Simulation summary

Crystal & Case & Theory & Remark & ¹⁷O C_Q [MHz] & Electric field gradient asymmetry parameter \\
\hline
a-InGaZnO$_{4}$ (low density, 5.24 g/cc) & O atom (bonded to 1 In, 1 Ga and 1 Zn; 3.89 Å from the defect) at an O vacancy (charge 0; the missing O was bonded to 2 Ga and 2 Zn; nearest metals Ga at 1.5 Å, Ga at 1.6 Å, Zn at 2.5 Å, Zn at 3.3 Å and Zn at 3.6 Å) & DFT-r2SCAN & such values missed their lab check; a learned potential made the glass & 4.08 & 0.32 \\